First-principles data

DFT-r2SCAN gives Tl2MnSe4 in I-4c2 a calculated E<sub>g</sub>^dir of 1.16 eV.
DFT-r2SCAN gives Cs3Au2N3 in C2/m a calculated E<sub>g</sub>^dir of 2.44 eV.
DFT-r2SCAN gives Li2CuAsO4 in Pc a calculated E<sub>g</sub>^dir of 1.01 eV.
DFT-HSE06 gives NH4SiCl3 in R3c a calculated E<sub>g</sub>^dir of 4.37 eV.